Computed values

| Crystal | Symmetry | System | Theory | Remark | Result |
|---|---|---|---|---|---|
| H2O on Si(111) whose top Si atoms each carry one F | - | adsorbed without dissociation, 0.87/nm² | rev-vdW-DF2//r2SCAN+rVV10 | not checked against measurements; an idealized termination | adsorbate binding energy E_b (more negative = stronger binding) -0.20 eV |
| gas-phase dissociation PH2(NHtBu)⁺ → PH(NHtBu)⁺ + H | - | - | ωB97M-V//ωB97X-D3(BJ) | not checked against measurements | ΔE_diss(0 K) 1.84 eV |
| reaction Ti(CH3CH(CH3)O)3* → Ti(CH3CH(CH3)O)2* + CH3CH(CH3)O* on N/Ti-terminated TiN(100) | - | - | harmonic transition-state theory on r2SCAN+rVV10//rev-vdW-DF2 | the same calculation in rev-vdW-DF2 missed its lab check on barriers | log₁₀ of the forward rate constant k_f (s⁻¹) at 200 °C -1.8; log₁₀ of the forward rate constant k_f (s⁻¹) at 300 °C 0.5; log₁₀ of the forward rate constant k_f (s⁻¹) at 400 °C 2.1; log10 of the site-normalized backward rate constant in s⁻¹ at unit coverages, 300 °C 6.7 |
| dehydrated amorphous SiO2 with strained, exposed Si sites and 1.4 free OH/nm² | - | C atom (in C2H5; bonded to 3 H and C) of reacted GaEt3 (split into C4H10Ga (on O) and C2H5 (on Si)), adsorbate coverage of 0.69 per nm² | HSE06 ΔSCF on r2SCAN+rVV10 geometries | its lab check passed, but had no case like this; one small patch, and a learned potential made the glass; the surface is metastable, as it has a lower form; other products may be lower | C 1s XPS peak position on a binding-energy scale zeroed at the adsorbate-free surface's vacuum level and calibrated with one measured line 290.90 eV |
| ZnTe | F-43m | Si on Te's site | DD-RSH-CAM | - | zero-phonon line for electron capture in charge state -1 1.41 eV; lattice relaxation energy for electron capture by the -1 charge state 0.34 eV; ⟨ħω⟩ (e⁻ capture, initial q = -1) 26 meV; lower limit of the Huang-Rhys parameter for electron capture at q = -1 12.8; classical CC-diagram barrier to nonradiative electron trapping by a defect of charge -1 0.85 eV; peak photon energy emitted if electron capture by the -1 charge state is radiative 1.07 eV |
| Al on Sn's site in free-standing monolayer 1T-SnSe2 | - | - | HSE06 | the defect holds the carrier little better than the perfect sheet does; such values missed their lab check | trap level E_t − E_v (2+/+) -0.11 eV; trap depth E_c − E_t (2+/+) 1.63 eV; absolute (+2/+1) transition level (vacuum level = 0) -6.68 eV |
| t-HfO2:Ba (P42/nmc) with 3.12% Ba on the cation sublattice and 1.56% charge-compensating V_O on the O sublattice | - | lattice-matched to the polar phase's (111) plane under +1% biaxial strain, own minimum-energy orientation, cation disorder from a single Hf31BaO63 SQS | PBEsol | not checked against measurements; the tetragonal cell is distorted, and is tetragonal only on average | pseudocubic short-axis length 5.106 Å; length of the middle pseudocubic axis 5.111 Å; long-axis lattice parameter of the pseudocubic cell 5.132 Å |
| gas-phase dissociative ionization e⁻ + Ta(tBu)Cl4 → Ta(tBu)Cl3⁺ (rearranged) + Cl + 2 e⁻ | - | - | PBE0-D3(BJ)//ωB97X-D3(BJ) | not checked against measurements | thermochemical reaction threshold ΔE(0 K) 10.09 eV |
| perovskite SrTiO3 with 1 Al and 1 Nb both substituting for Ti per 8 formula units | - | Pm-symmetry configuration, lowest in energy of those found, stress σ = 0, pseudocubic directions with c ≥ b ≥ a | PBEsol on r2SCAN+rVV10 geometries | not checked against measurements | average Born effective charge of Sr along the a axis 2.54 e; average Born effective charge of Sr along the b axis 2.53 e; average Born effective charge of Sr along the c axis 2.59 e; average Born effective charge of Ti along the a axis 6.76 e; average Born effective charge of Ti along the b axis 6.75 e; average Born effective charge of Ti along the c axis 7.23 e |
| bare Pt(111) substrate | - | ordered monolayer of the thiol C8H18S (R-SH → RS* + ½ H2, R = octyl), Γ = 5 molecules nm⁻², 1/cell | rev-vdW-DF2 | - | tail gauche bond count 0 per cell; mean number of adsorbate–substrate bonds 2 per molecule; average adsorbate–substrate bond length d(S–Pt) 2.33 Å |
| O2* → 2 O* on Ru(10-15) | - | - | optB88-vdW//rev-vdW-DF2 | not checked against measurements | energy change of the surface reaction, each species adsorbed on its own -3.57 eV |
| P substituting for Ru at the metastable form of the coincidence interface of RuAl(110) with O-terminated α-quartz SiO2(0001) | - | A = 1.26 nm² per solute, coincidence lattice of 10:6 surface meshes, azimuthal rotation 0°, SiO2 strained by 1.1% and -1% | r2SCAN | not checked against measurements; an idealized interface, with no sites tried inside the SiO2; the partner has distorted; the clean interface may be only metastable; the host has moments that may be an artifact; the interface was relaxed in a higher electronic state; the conductor would break within itself first; the fracture surfaces are metastable; the bare oxygen-rich face may have a lower form | bulk-to-free-surface segregation energy of a substitutional solute, bulk RuAl to RuAl fracture surface (negative ⇒ segregation favoured) -3.92 eV |